{"formula": "Ni3HgAl2", "sg": "P4/mmm", "xc": "SG4", "volume [A^3/atom]": 12.8}
{"formula": "TaW2Cu", "sg": "Fm-3m", "xc": "HSE06", "remark": "doubtful", "electronic DOS in a window of about ±0.2 eV centered on the Fermi energy [states/eV per atom]": 0.498}